Computed values

Mg2PdO4 (Cmmm)
functional: PBEsol
hole effective mass m_h* harmonically averaged over directions: 1.865 mₑ
shear modulus (VRH average): 73.88 GPa
aggregate Young's modulus Y (VRH): 183.7 GPa
isotropic Poisson ratio (VRH): 0.243
isotropic aggregate V_P: 6.730 km/s

Ba1 Bi2 O4 (Cmcm)
functional: PBEsol
hole effective mass m_h* harmonically averaged over directions: 1.334 mₑ
shear modulus (VRH average): 37.20 GPa
aggregate Young's modulus Y (VRH): 100.1 GPa
isotropic Poisson ratio (VRH): 0.346
isotropic aggregate V_P: 4.283 km/s

Se6 Sn2 Te1 (P-31m)
functional: HSE06+D3(BJ)
hole effective mass m_h* harmonically averaged over directions: 0.401 mₑ
shear modulus (VRH average): 20.57 GPa
aggregate Young's modulus Y (VRH): 52.21 GPa
elastic constant C11: 99.60 GPa
elastic constant C12: 36.06 GPa
elastic constant C13: 18.02 GPa

Au4 H4 S1 Se3 (Cm)
functional: rVV10
hole effective mass m_h* harmonically averaged over directions: 0.376 mₑ
shear modulus (VRH average): 3.09 GPa
aggregate Young's modulus Y (VRH): 8.84 GPa
maximum zone-centre vibrational frequency of the computational cell: 2438 cm^-1
isotropic Poisson ratio (VRH): 0.428

In1 Na1 O4 Pb1 (I-4)
functional: r²SCAN
hole effective mass m_h* harmonically averaged over directions: 1.290 mₑ

K2 Nb5 O16 Ta1 (P1)
functional: r²SCAN
remark: doubtful
hole effective mass m_h* harmonically averaged over directions: 2.136 mₑ

Al1 In1 N4 Sc2 (R3m)
functional: rev-vdW-DF2
hole effective mass m_h* harmonically averaged over directions: 0.605 mₑ

Ba4TeSe3 (R-3m)
functional: N12
hole effective mass m_h* harmonically averaged over directions: 0.623 mₑ

B2 Ba3 Hf3 O12 (P-62m)
functional: LDA
remark: doubtful
hole effective mass m_h* harmonically averaged over directions: 2.658 mₑ

In2GaN3 (Pm)
functional: HISS
hole effective mass m_h* harmonically averaged over directions: 0.372 mₑ

At4 La4 S1 Se3 (Cm)
functional: HSE06+D3(BJ)
hole effective mass m_h* harmonically averaged over directions: 0.502 mₑ
shear modulus (VRH average): 11.62 GPa
aggregate Young's modulus Y (VRH): 30.78 GPa
maximum zone-centre vibrational frequency of the computational cell: 252.0 cm^-1
energy relative to the composition-weighted average of LaSAt and LaSeAt in their R-3m forms: 5.271 meV atom⁻¹
isotropic Poisson ratio (VRH): 0.325

Ga2 Li1 Na1 S4 (I-4)
functional: optB86b-vdW
hole effective mass m_h* harmonically averaged over directions: 0.693 mₑ